crystal & system & method & remark & minimum segregation energy over all sites, relative to a substitutional site in bulk Cu (negative if bound) [eV] \\
\hline
Zr-doped Σ17(410)[001] symmetric tilt grain boundary in fcc Cu & areal solute density 1/0.79 nm⁻² & RPBE & the same calculation in r2SCAN missed its lab check & -1.45 \\